DFT results

We ran r²SCAN+rVV10 on a neutral carbon interstitial defect (Cᵢ) in SrNiCu₂ (R3m, #160) (pure-element reservoirs, 32-atom supercell) and found that its E_form is 1.60 eV. We ran MACE-MPA-0 (machine-learned potential) on CsRbAg₆Te₄ (C2/m, #12) and found that its polycrystalline shear wave velocity is 1.145 km s⁻¹ and its Debye temperature from elastic constants is 111.7 K. When a nitrogen atom occupying an oxygen lattice site (NO) (next to 3 Al and 1 Mg) in Mg₂GaAl₃O₈ (R3m, #160) (on 1 of 32 sublattice sites) is calculated with DFT-LDA, the calculated maximum bandgap in the neighbourhood of the Fermi energy is 2.372 eV and the calculated ε(lowest unoccupied) − ε(highest occupied) is 0.184 eV. When the (0001) facet of Co₂Ni₃Cu (P-3m1, #164) (6.1 Å thick film) is calculated with r2SCAN meta-GGA (remark: doubtful), the spin polarization near the Fermi level is -81.13 %.